Compound	System	Theory	Remark	Mo 3d5/2 core-level binding energy relative to E_F (calibrated against one experimental peak) [eV]	Mo 3d5/2 chemical shift referenced to the substrate's own Mo 3d5/2 line [eV]
bare (110)-oriented molybdenum surface	surface Mo atom (bonded to 10 Mo, and to C of the adsorbate; level with the adsorbate-free surface's top heavy atom; one of 2 alike) beside the adsorbed product of the step InMe3 → InMe2* + Me*, 0.89 nm⁻² coverage	PBEsol ΔSCF on r²SCAN+rVV10 geometries	its lab check passed, but had no case like this; the product may have lower forms	227.72	-0.18